DFT results

tetragonal NbO2 (P42/mnm), in the VO2 lattice by PBEsol => mean density of states in a window of roughly ±0.2 eV centred on E_F 0.482 states/eV per atom
rhombohedral TiHf3C3N (R3m), -0.5% (0001) biaxial strain by LDA => mean density of states in a window of roughly ±0.2 eV centred on E_F 0.195 states/eV per atom
tetragonal Cu3Se2 (P4mm) by PBE => mean density of states in a window of roughly ±0.2 eV centred on E_F 0.487 states/eV per atom
trigonal CoZnTe2 (P-3m1), uniaxial strain ∥ [11-20]: -0.75% by PBEsol => mean density of states in a window of roughly ±0.2 eV centred on E_F 0.694 states/eV per atom, Fermi velocity averaged over the Fermi surface 4.395 10⁵ m/s, energy relative to the unstrained structure 0.332 meV/atom, uniaxial stress (+ tensile, − compressive) -0.536 GPa
tetragonal CoPt3Si4 (I4mm) by PBEsol => mean density of states in a window of roughly ±0.2 eV centred on E_F 0.193 states/eV per atom
tetragonal TiIrSi2 (P4/mmm) by r2SCAN => mean density of states in a window of roughly ±0.2 eV centred on E_F 0.469 states/eV per atom, Fermi velocity averaged over the Fermi surface 4.696 10⁵ m/s
tetragonal HfNiTi2Si4 (P4/mmm) by WC => mean density of states in a window of roughly ±0.2 eV centred on E_F 0.576 states/eV per atom
Ru3SnC (Pm-3m), on the lattice of Mn3SnC by PBE => mean density of states in a window of roughly ±0.2 eV centred on E_F 0.237 states/eV per atom
rhombohedral WMo (R-3m) by WC (remark: doubtful: the k-mesh, or the interpolation on it, may be too coarse) => mean density of states in a window of roughly ±0.2 eV centred on E_F 0.778 states/eV per atom, Fermi velocity averaged over the Fermi surface 6.773 10⁵ m/s
NbMoCSi (R3m), -1.2% biaxial strain in the (11-20) plane by LDA => mean density of states in a window of roughly ±0.2 eV centred on E_F 0.832 states/eV per atom, Fermi velocity averaged over the Fermi surface 3.510 10⁵ m/s
monoclinic CoNiCuSn (P21/m), uniaxial strain ∥ [001]: +1.5% by LDA => mean density of states in a window of roughly ±0.2 eV centred on E_F 1.029 states/eV per atom, spin polarization around the Fermi energy -44.95 %, maximum local spin moment 1.013 Bohr magnetons
MnP-type RhGe, uniaxial strain ∥ [100]: +0.8% by r2SCAN => mean density of states in a window of roughly ±0.2 eV centred on E_F 0.440 states/eV per atom, energy relative to the unstrained structure 0.629 meV/atom, uniaxial stress (+ tensile, − compressive) 1.624 GPa
tetragonal PtFeCo3Ni3 (P4mm) by PBE => mean density of states in a window of roughly ±0.2 eV centred on E_F 1.128 states/eV per atom, spin polarization around the Fermi energy -66.66 %, maximum local spin moment 2.733 Bohr magnetons
trigonal TiHf2CN2 (P-3m1) by WC => mean density of states in a window of roughly ±0.2 eV centred on E_F 0.334 states/eV per atom
HfTi3Si4 (Pm), +3% uniaxial strain along [010], other dimensions held by PBE => mean density of states in a window of roughly ±0.2 eV centred on E_F 0.304 states/eV per atom, energy relative to the unstrained structure 10.29 meV/atom, uniaxial stress (+ tensile, − compressive) 7.170 GPa
tetragonal WGeO4 (I-4m2) by PBE => mean density of states in a window of roughly ±0.2 eV centred on E_F 0.107 states/eV per atom
TiSTe, sheet, uniaxial strain of +3% parallel to the shortest primitive vector by r2SCAN (remark: doubtful) => mean density of states in a window of roughly ±0.2 eV centred on E_F 0.238 states/eV per atom
Mo7W (Im-3m), -1% uniaxial strain along [001] by PBEsol (remark: doubtful) => mean density of states in a window of roughly ±0.2 eV centred on E_F 0.553 states/eV per atom
cubic TiPd2Ir (Fm-3m) by MS2 => mean density of states in a window of roughly ±0.2 eV centred on E_F 0.864 states/eV per atom, Fermi velocity averaged over the Fermi surface 2.828 10⁵ m/s
trigonal TiPtSe2Te2 (P-3m1), under 1 GPa by WC => mean density of states in a window of roughly ±0.2 eV centred on E_F 0.586 states/eV per atom, spin polarization around the Fermi energy 41.60 %, maximum local spin moment 0.265 Bohr magnetons
tetragonal BaFe2PbO6 (P4/mmm) by RPBE (remark: doubtful) => mean density of states in a window of roughly ±0.2 eV centred on E_F 0.226 states/eV per atom, spin polarization around the Fermi energy -15.06 %
orthorhombic CrMoN2 (Pmm2), +2% biaxial strain in (001), no Poisson relaxation by PBEsol => mean density of states in a window of roughly ±0.2 eV centred on E_F 0.697 states/eV per atom, Fermi velocity averaged over the Fermi surface 3.247 10⁵ m/s
NiAuSi4 (P4/mmm), at 6 GPa by PBE+SOC (remark: doubtful) => mean density of states in a window of roughly ±0.2 eV centred on E_F 0.367 states/eV per atom
monoclinic Ti4AlSi3 (Pm), -1.6% (010) biaxial strain by LAK => mean density of states in a window of roughly ±0.2 eV centred on E_F 0.496 states/eV per atom